Calculated properties

| Compound | Space group | Case | Theory | Remark | Result |
|---|---|---|---|---|---|
| GaAlB2N4 | Pm | - | LAK | - | calculated smallest direct gap 4.917 eV |
| Ti3AsN | P6_3/mmc | - | SCAN+rVV10 | - | density of states within about 0.2 eV of the Fermi level 1.033 states/eV per atom |
| HfZr2SiO8 | I-42m | at 20 GPa | DFT-HSE06 | - | calculated smallest direct gap 6.380 eV |
| Ni2AuIn | P4/mmm | - | PET-OMat-S (machine-learned potential) | - | elastic constant C44 79.47 GPa; Poisson's ratio (Hill average) 0.329; longitudinal speed of sound in a polycrystal 4.235 km/s; transverse speed of sound in a polycrystal 2.140 km/s; elastic Debye temperature 291.0 K |
| KAlTe2 | I-42d | - | DFT-PBEsol | - | hole mass (harmonic mean over directions) 0.475 m_e; elastic constant C11 49.14 GPa; elastic constant C12 18.33 GPa; elastic constant C13 14.29 GPa; elastic constant C33 15.93 GPa |
| CaN2 (calcium pernitride) | I4/mmm | on the lattice of SrN2 | DFT-PBEsol | - | resistivity at 300 K 53 μΩ cm |
| PdCd | Pm-3m | - | PET-MAD-S 1.6 (machine-learned potential) | without LO-TO splitting | top optical phonon 168 cm⁻¹ |
| KInC2O6 | R-3 | -0.8% biaxial strain in the (0001) plane | GW (G0W0 from HSE06) | - | calculated band gap 7.1 eV |
| MoTeSe | Cm | - | rVV10 | doubtful | mean electron mass 0.67 electron masses |
| NaFeSe2 | I-4m2 | - | LDA+SOC | not the ground state | density of states within about 0.2 eV of the Fermi level 0.875 states/eV per atom; largest spin moment on one atom 0.390 μB; largest orbital moment on one atom, in size 0.019 μB |
| ZrTi2Cu | P4/mmm | - | DFT-r2SCAN | - | resistivity times mean free path, ρλ (in the basal plane) 13.92 10⁻¹⁶ Ω m²; resistivity times mean free path, ρλ (along c) 40.64 10⁻¹⁶ Ω m² |
| beta-disodium disulfide | P6_3/mmc | +1% biaxial strain in the (0001) plane | GW (G0W0 from PBE) | - | calculated band gap 3.0 eV |